Simulation summary

| Compound | Space group | System | Method | Remark | Energy released on relaxing charge state -1 from the equilibrium geometry of charge state -2 to its own [eV] | Huang–Rhys factor in charge state -1, starting from the geometry of charge state -2 | ħω_eff, charge state q = -1, along the -1/-2 configuration coordinate [meV] | ħω_eff, charge state q = -2, along the -1/-2 configuration coordinate [meV] | FWHM at 0 K of the luminescence from hole capture by a centre of charge -2 [eV] |
|---|---|---|---|---|---|---|---|---|---|
| β-Si3N4 | P63/m | Al on Si's site next to C on Si's site, net spin 0 μB at charge -1 and 1 μB at charge -2 | DD-r²SCAN | the pair isn't bound at some charges; such values missed their lab check | 1.24 | 18 | 64 | 42 | 0.44 |